Calculated properties

Compound & Symmetry & Case & Functional & Remark & Result \\
\hline
monoclinic Br1 Cl1 Zr1 & P2_1/m, no. 11 & 2D sheet, 1 layer & r2SCAN+D3(BJ) & doubtful & conduction-band effective mass 0.60 m0 \\
monoclinic Ca1 O6 Ru1 Sr2 & P2_1/c, no. 14 & Ru-site Ir, 1 in 4 & r2SCAN+D3(BJ) & doubtful: it includes the strain energy of another functional's geometry & ΔE_sub 0.52 eV \\
orthorhombic C1 N1 Nb2 & Imm2, no. 44 & (1 0 0) surface, 8.9 Å film & r2SCAN meta-GGA & - & work function 4.04 eV \\
hexagonal C2 Ga1 In1 Nb4 & P-6m2, no. 187 & neutral interstitial Ar, 32-atom cell & GGA-PBEsol & - & D(E) averaged from about 0.4 eV below to about 0.4 eV above EF 0.405 states/eV per atom \\
tetragonal As3 Ge1 La2 Pd4 & P-4m2, no. 115 & neutral As interstitial, 30-atom cell, from the pure elements & GGA-PBEsol & - & defect formation enthalpy ΔHf 2.43 eV \\
cubic Fe1 Nb6 Sn1 & Pm-3, no. 200 & Fe-site Al, 1 in 4 & GGA-PBEsol & - & D(E) averaged from about 0.4 eV below to about 0.4 eV above EF 1.003 states/eV per atom; spin polarization near EF 7.66 %; maximum site-projected spin moment 0.702 μ_B \\
tetragonal Cu1 Sb2 U1 & P4/nmm, no. 129 & - & rMS-RPBEl & - & D(E) averaged from about 0.2 eV below to about 0.2 eV above EF 1.895 states/eV per atom; spin polarization near EF 85.81 %; maximum site-projected spin moment 2.247 μ_B \\
In7AlSb8 & P1 & Mg substituting for In (site 7 of 7), 1 in 14 & r2SCAN+SOC & doubtful: it includes the strain energy of another functional's geometry & ΔE_sub -0.13 eV \\